When B$_{2}$GaRu$_{5}$Ti$_{2}$ (P4/mbm, #127) is calculated with DFT-r2SCAN, the Ru–B nearest-neighbor distance is 2.15 Å, the Ru–Ga nearest-neighbor distance is 2.54 Å and the Ti–B nearest-neighbor distance is 2.58 Å.
We ran DFT-r2SCAN on Fr2LiTlF6 (Fm-3m) and found that its Tl–F nearest-neighbor distance is 2.20 Å, its Li–F nearest-neighbor distance is 2.26 Å and its Fr–F nearest-neighbor distance is 3.15 Å.
When F$_{7}$HfY (P2$_{1}$, #4) is calculated with DFT-r2SCAN, the Hf–F nearest-neighbor distance is 2.00 Å and the Y–F nearest-neighbor distance is 2.17 Å.
When C$_{4}$Nb$_{6}$Rh (Cmcm, #63) is calculated with DFT-r2SCAN, the Nb–C nearest-neighbor distance is 2.12 Å and the Nb–Rh nearest-neighbor distance is 2.57 Å.
When Sc5Mo (Cm) is calculated with DFT-r2SCAN, the Sc–Mo nearest-neighbor distance is 2.71 Å and the shortest Sc–Sc distance is 3.01 Å.
When F$_{9}$Ni$_{2}$PbRb$_{3}$ (P$\bar{3}$m1, #164) is calculated with r2SCAN+U, the Ni–F nearest-neighbor distance is 1.99 Å, the Pb–F nearest-neighbor distance is 2.39 Å and the Rb–F nearest-neighbor distance is 2.93 Å.
When AlBaCl$_{5}$ (C2/c, #15) is calculated with r2SCAN+rVV10, the Al–Cl nearest-neighbor distance is 2.14 Å and the Ba–Cl nearest-neighbor distance is 2.91 Å.
We ran DFT-r2SCAN on molybdic oxide (P6/mmm, #191) and found that its Mo–O nearest-neighbor distance is 1.90 Å.
When Br$_{3}$HPu$_{2}$ (C2/m, #12) is calculated with r2SCAN+rVV10, the Pu–H nearest-neighbor distance is 2.39 Å and the Pu–Br nearest-neighbor distance is 2.92 Å.
When B$_{2}$Ru$_{3}$Zr (P6/mmm, #191) is calculated with DFT-r2SCAN, the Ru–B nearest-neighbor distance is 2.16 Å and the shortest Zr–Zr distance is 2.97 Å.
When NiRu$_{5}$Sc$_{6}$ (Immm, #71) is calculated with DFT-r2SCAN, the Sc–Ru nearest-neighbor distance is 2.74 Å and the Sc–Ni nearest-neighbor distance is 2.77 Å.
When BaScZn$_{2}$ (P4/mmm, #123) is calculated with DFT-r2SCAN, the shortest Zn–Zn distance is 2.74 Å, the Sc–Zn nearest-neighbor distance is 2.88 Å and the Ba–Zn nearest-neighbor distance is 3.53 Å.
When CoCr$_{3}$O$_{16}$P$_{4}$ (Pm, #6) is calculated with r2SCAN+U, the P–O nearest-neighbor distance is 1.50 Å, the Co–O nearest-neighbor distance is 1.85 Å and the Cr–O nearest-neighbor distance is 1.91 Å.
When Ba3Fe(BO3)3 (R-3) is calculated with r2SCAN+U, the B–O nearest-neighbor distance is 1.37 Å, the Fe–O nearest-neighbor distance is 2.03 Å and the Ba–O nearest-neighbor distance is 2.70 Å.
We ran r2SCAN+rVV10 on As$_{4}$La$_{8}$PS$_{3}$ (R$\bar{3}$m, #166) and found that its La–P nearest-neighbor distance is 3.00 Å, its La–As nearest-neighbor distance is 3.02 Å and its La–S nearest-neighbor distance is 3.02 Å.
When F$_{7}$Na$_{2}$NiV (Imma, #74) is calculated with r2SCAN+U, the V–F nearest-neighbor distance is 1.94 Å, the Ni–F nearest-neighbor distance is 1.96 Å and the Na–F nearest-neighbor distance is 2.21 Å.
We ran r2SCAN+rVV10 on CaMg$_{5}$Sb$_{4}$ (P$\bar{3}$m1, #164) and found that its Mg–Sb nearest-neighbor distance is 2.82 Å and its Ca–Sb nearest-neighbor distance is 3.24 Å.
We ran DFT-r2SCAN on Ba2LaB18 (P4/mmm) and found that its shortest B–B distance is 1.67 Å, its La–B nearest-neighbor distance is 3.08 Å and its Ba–B nearest-neighbor distance is 3.11 Å.
We ran DFT-r2SCAN on GeV$_{6}$W (Pm$\bar{3}$, #200) and found that its shortest V–V distance is 2.36 Å, its V–W nearest-neighbor distance is 2.67 Å and its V–Ge nearest-neighbor distance is 2.68 Å.
When FeNiV$_{6}$ (Pm$\bar{3}$, #200) is calculated with DFT-r2SCAN, the shortest V–V distance is 2.30 Å, the V–Fe nearest-neighbor distance is 2.59 Å and the V–Ni nearest-neighbor distance is 2.59 Å.
We ran r2SCAN+rVV10 on ordered In$_{2.5}$Ga$_{0.5}$Bi (Pbam, #55) and found that its In–Ga nearest-neighbor distance is 3.05 Å, its Ga–Bi nearest-neighbor distance is 3.10 Å and its shortest In–In distance is 3.25 Å.
When AlAuCr$_{4}$S$_{8}$ (F$\bar{4}$3m, #216) is calculated with DFT-r2SCAN, the Al–S nearest-neighbor distance is 2.29 Å, the Cr–S nearest-neighbor distance is 2.36 Å and the Au–S nearest-neighbor distance is 2.42 Å.
When TaTeSe (P21/m) is calculated with r2SCAN+rVV10, the Ta–Se nearest-neighbor distance is 2.58 Å and the Ta–Te nearest-neighbor distance is 2.80 Å.
When Ac$_{2}$Rb$_{3}$ScTe$_{6}$ (C2/m, #12) is calculated with r2SCAN+rVV10, the Sc–Te nearest-neighbor distance is 3.02 Å, the Ac–Te nearest-neighbor distance is 3.32 Å and the Rb–Te nearest-neighbor distance is 3.58 Å.
We ran DFT-r2SCAN on TiV$_{5}$ (P$\bar{1}$, #2) and found that its shortest V–V distance is 2.17 Å and its Ti–V nearest-neighbor distance is 2.48 Å.
We ran DFT-r2SCAN on RaCaGdBiO6 (C2/c) and found that its Bi–O nearest-neighbor distance is 2.08 Å, its Gd–O nearest-neighbor distance is 2.23 Å, its Ca–O nearest-neighbor distance is 2.40 Å and its Ra–O nearest-neighbor distance is 2.78 Å.
When Cd$_{3}$NaRbS$_{4}$ (Cm, #8) is calculated with r2SCAN+rVV10, the Cd–S nearest-neighbor distance is 2.46 Å, the Na–S nearest-neighbor distance is 2.66 Å and the Rb–S nearest-neighbor distance is 3.35 Å.
We ran r2SCAN+U+rVV10 on Br$_{6}$CdCs$_{2}$V (Fm$\bar{3}$m, #225) and found that its V–Br nearest-neighbor distance is 2.66 Å, its Cd–Br nearest-neighbor distance is 2.75 Å and its Cs–Br nearest-neighbor distance is 3.82 Å.
When CaPdVO5 (P-1) is calculated with DFT-r2SCAN, the V–O nearest-neighbor distance is 1.67 Å, the Pd–O nearest-neighbor distance is 1.89 Å and the Ca–O nearest-neighbor distance is 2.32 Å.
We ran DFT-r2SCAN on Al$_{4}$CuGe$_{2}$Y (R$\bar{3}$m, #166) and found that its Cu–Al nearest-neighbor distance is 2.43 Å, its Al–Ge nearest-neighbor distance is 2.55 Å and its Y–Ge nearest-neighbor distance is 2.95 Å.
We ran DFT-r2SCAN on CoNiPt$_{2}$Ti$_{2}$Zn$_{2}$ (P$\bar{4}$m2, #115) and found that its Co–Zn nearest-neighbor distance is 2.61 Å, its Pt–Zn nearest-neighbor distance is 2.61 Å, its Ti–Ni nearest-neighbor distance is 2.61 Å and its Ti–Pt nearest-neighbor distance is 2.61 Å.
We ran DFT-r2SCAN on CaGa$_{4}$Pt$_{3}$ (P4/mmm, #123) and found that its Pt–Ga nearest-neighbor distance is 2.52 Å and its Ca–Pt nearest-neighbor distance is 3.24 Å.